crystal & system & functional & remark & result \\
\hline
amorphous indium zinc oxide with an atomic In:Zn ratio of 1:2 & O atom (bonded to 4 Zn; 3.91 Å from the defect) at interstitial H (charge -1; as a hydroxyl; nearest metals Zn at 2.2 Å, Zn at 2.2 Å, Zn at 2.6 Å, In at 2.7 Å and In at 2.9 Å) & HSE06 on r²SCAN geometries & such values missed their lab check; a learned potential made the glass; it may ionize in a larger cell; metals trap two of the electrons, and in HSE06 such forms are almost never as stable as charge +1 & quadrupole coupling C_Q of ¹⁷O -1.99 MHz \\
amorphous indium gallium oxide with an atomic In:Ga ratio of 3:1 & O atom (bonded to 2 In and 1 Ga; to 2 In and 2 Ga without the defect; 2.32 Å from the defect) at an O vacancy (charge +2; the missing O was bonded to 2 In and 2 Ga; nearest metals Ga at 2.2 Å, Ga at 2.3 Å, In at 2.3 Å, In at 2.4 Å and Ga at 3.6 Å) & HSE06 on r²SCAN geometries & such values missed their lab check; a learned potential made the glass & quadrupole coupling C_Q of ¹⁷O 4.26 MHz \\
a-InGaZnO (In:Ga:Zn = 4:1:1) & O atom (bonded to 3 In and 1 Zn; to 2 In and 1 Zn without the defect; 3.60 Å from the defect) at an O vacancy holding two H (charge +2; as one H on metal and a hydroxyl; the missing O was bonded to 4 In; nearest metals In at 2.1 Å, In at 2.3 Å, In at 2.5 Å, In at 2.6 Å and Ga at 3.3 Å) & LAK on r²SCAN geometries & such values missed their lab check; a learned potential made the glass & quadrupole coupling C_Q of ¹⁷O 3.30 MHz \\
amorphous indium zinc oxide with an atomic In:Zn ratio of 1:3 & O atom (bonded to 2 In and 1 Zn; 2.57 Å from the defect) at interstitial H (charge -1; as H on metal; nearest metals Zn at 1.7 Å, In at 1.9 Å, Zn at 2.2 Å, In at 2.5 Å and Zn at 2.9 Å) & r2SCAN meta-GGA & such values missed their lab check; a learned potential made the glass; usually not the lowest form at this charge & quadrupole coupling C_Q of ¹⁷O -3.35 MHz; field-gradient asymmetry η 0.74 \\
amorphous indium zinc oxide with an atomic In:Zn ratio of 2:1 & O atom (bonded to 4 In; 3.11 Å from the defect) at an O vacancy (charge +2; the missing O was bonded to 3 In; nearest metals In at 2.3 Å, In at 2.7 Å, In at 2.8 Å, Zn at 2.9 Å and Zn at 3.0 Å) & LAK on r²SCAN geometries & such values missed their lab check; a learned potential made the glass; includes a lasting rearrangement of the glass & quadrupole coupling C_Q of ¹⁷O -2.48 MHz \\
amorphous indium gallium oxide with an atomic In:Ga ratio of 1:1 & O atom (bonded to 1 In and 2 Ga; 2.89 Å from the defect) at an O vacancy with one H 2.5 Å away (charge -1; as H on metal; the missing O was bonded to 3 In; the metals nearest to the vacant site are In at 1.6 Å, In at 1.9 Å, In at 2.2 Å, Ga at 3.2 Å and In at 3.5 Å) & LAK on r²SCAN geometries & such values missed their lab check; a learned potential made the glass; metals trap two of the electrons, and in HSE06 such forms are almost never as stable as charge +1 & quadrupole coupling C_Q of ¹⁷O 5.64 MHz \\
a-InGaZnO (In:Ga:Zn = 3:1:1) & O atom (bonded to 3 In; to 3 In and 1 Ga without the defect; 1.97 Å from the defect) at an O vacancy (charge +2; the missing O was bonded to 2 In and 1 Ga; nearest metals Ga at 2.1 Å, In at 2.2 Å, In at 2.3 Å, In at 3.2 Å and Zn at 3.3 Å) & HSE06 on r²SCAN geometries & such values missed their lab check; a learned potential made the glass; includes a lasting rearrangement of the glass & quadrupole coupling C_Q of ¹⁷O 5.08 MHz \\
a-InGaZnO (In:Ga:Zn = 3:2:1) & O atom (bonded to 3 In and 1 Zn at 2.04 to 2.30 Å), defect-free, quenched sample 3 & HSE06 on r²SCAN geometries & such values missed their lab check; a learned potential made the glass & quadrupole coupling C_Q of ¹⁷O -2.45 MHz \\
In2O3 with an amorphous structure & O atom (bonded to 4 In; 3.52 Å from the defect) at an O vacancy holding one H (charge +1; as H on metal; the missing O was bonded to 4 In; nearest metals In at 2.0 Å, In at 2.4 Å, In at 2.5 Å, In at 2.6 Å and In at 3.4 Å) & r2SCAN meta-GGA & such values missed their lab check; a learned potential made the glass & quadrupole coupling C_Q of ¹⁷O -1.17 MHz; field-gradient asymmetry η 0.54 \\
amorphous indium zinc oxide with an atomic In:Zn ratio of 1:5 & O atom (bonded to 4 Zn at 1.94 to 2.05 Å), defect-free, quenched sample 4 & HSE06 on r²SCAN geometries & such values missed their lab check; a learned potential made the glass & quadrupole coupling C_Q of ¹⁷O 4.44 MHz \\
amorphous indium gallium oxide with an atomic In:Ga ratio of 1:2 & O atom (bonded to 2 In and 2 Ga at 1.93 to 2.24 Å), defect-free, quenched sample 5 & r2SCAN meta-GGA & such values missed their lab check; a learned potential made the glass & quadrupole coupling C_Q of ¹⁷O 1.35 MHz; field-gradient asymmetry η 0.27 \\
amorphous gallium zinc oxide with an atomic Ga:Zn ratio of 1:1 & O atom (bonded to 2 Ga and 1 Zn; 2.76 Å from the defect) at an O vacancy with one H 2.8 Å away (charge -1; as H on metal; the missing O was bonded to 2 Ga and 1 Zn; the metals nearest to the vacant site are Ga at 1.5 Å, Zn at 1.9 Å, Ga at 2.1 Å, Zn at 3.3 Å and Ga at 3.4 Å) & LAK on r²SCAN geometries & such values missed their lab check; a learned potential made the glass; metals trap two of the electrons & quadrupole coupling C_Q of ¹⁷O 4.72 MHz \\
amorphous gallium zinc oxide with an atomic Ga:Zn ratio of 5:1 & O atom (bonded to 2 Ga; to 3 Ga without the defect; 1.48 Å from the defect) at interstitial H (charge -1; as a hydroxyl; nearest metals Ga at 2.4 Å, Zn at 2.5 Å, Zn at 2.5 Å, Ga at 2.6 Å and Ga at 2.7 Å) & r2SCAN meta-GGA & such values missed their lab check; a learned potential made the glass; metals trap two of the electrons; includes a lasting rearrangement of the glass & quadrupole coupling C_Q of ¹⁷O -4.67 MHz; field-gradient asymmetry η 0.54 \\
amorphous gallium zinc oxide with an atomic Ga:Zn ratio of 2:1 & O atom (bonded to 3 Ga; 2.85 Å from the defect) at interstitial H (charge -1; as H on metal; nearest metals Zn at 1.6 Å, Ga at 1.9 Å, Ga at 2.9 Å, Ga at 2.9 Å and Ga at 3.0 Å) & HSE06 on r²SCAN geometries & such values missed their lab check; a learned potential made the glass; usually not the lowest form at this charge & quadrupole coupling C_Q of ¹⁷O 5.41 MHz \\
a-InGaZnO (In:Ga:Zn = 1:3:2) & O atom (bonded to 2 Ga and 1 Zn at 1.84 to 1.98 Å), defect-free, quenched sample 6 & HSE06 on r²SCAN geometries & such values missed their lab check; a learned potential made the glass & quadrupole coupling C_Q of ¹⁷O 4.71 MHz \\
a-InGaZnO (In:Ga:Zn = 2:3:1) & O atom (bonded to 1 In and 3 Ga; 3.08 Å from the defect) at an O vacancy (charge 0; the missing O was bonded to 2 In and 1 Ga; nearest metals Ga at 1.5 Å, In at 2.4 Å, In at 2.5 Å, Zn at 2.9 Å and Ga at 2.9 Å) & LAK on r²SCAN geometries & such values missed their lab check; a learned potential made the glass & quadrupole coupling C_Q of ¹⁷O -2.24 MHz \\
a-InGaZnO (In:Ga:Zn = 2:1:3) & O atom (bonded to 2 In and 2 Zn; 3.68 Å from the defect) at an O vacancy holding one H (charge -1; as H on metal; the missing O was bonded to 2 In and 2 Zn; nearest metals Zn at 1.7 Å, In at 1.8 Å, Zn at 2.0 Å, In at 2.4 Å and In at 3.5 Å) & LAK on r²SCAN geometries & such values missed their lab check; a learned potential made the glass; it may ionize in a larger cell; metals trap two of the electrons, and in HSE06 such forms are almost never as stable as charge +1 & quadrupole coupling C_Q of ¹⁷O -1.82 MHz \\
amorphous gallium zinc oxide with an atomic Ga:Zn ratio of 1:2 & O atom (bonded to 1 Ga and 3 Zn at 1.90 to 2.19 Å), defect-free, quenched sample 3 & HSE06 on r²SCAN geometries & such values missed their lab check; a learned potential made the glass & quadrupole coupling C_Q of ¹⁷O 3.15 MHz \\
a-InGaZnO (In:Ga:Zn = 4:2:3) & O atom (bonded to 3 In and 1 Zn; 3.40 Å from the defect) at an O vacancy holding one H (charge -1; as H on metal; the missing O was bonded to 2 In and 1 Ga; nearest metals In at 1.8 Å, In at 1.8 Å, Ga at 2.1 Å, In at 3.1 Å and Ga at 3.2 Å) & HSE06 on r²SCAN geometries & such values missed their lab check; a learned potential made the glass; it may ionize in a larger cell; metals trap two of the electrons, and in HSE06 such forms are almost never as stable as charge +1 & quadrupole coupling C_Q of ¹⁷O 2.83 MHz \\
a-InGaZnO (In:Ga:Zn = 5:1:3) & O atom (bonded to 3 In and 1 Zn; 3.00 Å from the defect) at an O vacancy holding one H (charge -1; as H on metal; the missing O was bonded to 2 In and 2 Zn; nearest metals Zn at 1.7 Å, Zn at 2.0 Å, In at 2.3 Å, In at 2.4 Å and Ga at 3.5 Å) & r2SCAN meta-GGA & such values missed their lab check; a learned potential made the glass; it may ionize in a larger cell; metals trap two of the electrons, and in HSE06 such forms are almost never as stable as charge +1; the sign means little, as η is near 1 & quadrupole coupling C_Q of ¹⁷O -1.87 MHz; field-gradient asymmetry η 0.95 \\
a-InGaZnO (In:Ga:Zn = 1:1:4) & O atom (bonded to 1 Ga and 3 Zn at 1.83 to 2.32 Å), defect-free, quenched sample 5 & r2SCAN meta-GGA & such values missed their lab check; a learned potential made the glass & quadrupole coupling C_Q of ¹⁷O -2.68 MHz; field-gradient asymmetry η 0.43 \\
amorphous indium zinc oxide with an atomic In:Zn ratio of 1:1 & O atom (bonded to 2 In and 2 Zn at 2.04 to 2.22 Å), defect-free, quenched sample 5 & r2SCAN meta-GGA & such values missed their lab check; a learned potential made the glass & quadrupole coupling C_Q of ¹⁷O 1.73 MHz; field-gradient asymmetry η 0.35 \\
a-InGaZnO (In:Ga:Zn = 1:4:1) & O atom (bonded to 2 Ga and 1 Zn; 3.94 Å from the defect) at an O vacancy (charge +2; the missing O was bonded to 2 Ga and 1 Zn; nearest metals Ga at 2.2 Å, Zn at 2.5 Å, Ga at 2.9 Å, Ga at 3.0 Å and Ga at 3.2 Å) & LAK on r²SCAN geometries & such values missed their lab check; a learned potential made the glass; includes a lasting rearrangement of the glass & quadrupole coupling C_Q of ¹⁷O 4.01 MHz \\
amorphous indium gallium oxide with an atomic In:Ga ratio of 1:5 & O atom (bonded to 1 In and 2 Ga; to 1 In and 3 Ga without the defect; 2.70 Å from the defect) at an O vacancy holding two H (charge 0; as two H on metals; the missing O was bonded to 3 Ga; nearest metals Ga at 2.0 Å, Ga at 2.1 Å, Ga at 2.5 Å, Ga at 3.4 Å and In at 3.5 Å) & r2SCAN meta-GGA & such values missed their lab check; a learned potential made the glass & quadrupole coupling C_Q of ¹⁷O 6.07 MHz; field-gradient asymmetry η 0.34 \\